Formula & Functional & Remark & Result & lab value \\
\hline
Pt2Si/ZnO (0001) Schottky contact & r2SCAN meta-GGA & - & interface energy E_int 0.00 J/m2 & - \\
InP (110) with a Mo5Si3 (110) overlayer & r²SCAN+rVV10 & - & minimum distance across the interface d_min 2.31 angstrom; interfacial dipole -0.10 eV & - \\
CuGaSe2 (110)/ZnSe (110) stack & r²SCAN+rVV10 & - & valence-band offset (CuGaSe2 minus ZnSe) 0.97 eV & the interface of ZnSe with CuGaSe2: valence band offset 0.6 eV (in size, core-level XPS) \\
Sb(0001) on Pd-ended PdCoO2(0001) (delafossite structure) & r²SCAN+rVV10 & this method failed its lab check & ideal work of separation (W_sep) 2.71 J/m2; work of adhesion Wad (at most 2γ_metal) 0.60 J/m2; wetting angle θ 0 deg & - \\